monoclinic Fe4(PO4)3 (space group Cc) by r2SCAN+U → bulk modulus 122 GPa
tetragonal Mg2HgZnS4 (space group I-42m) by r2SCAN+rVV10 → E_f -1.11 eV per atom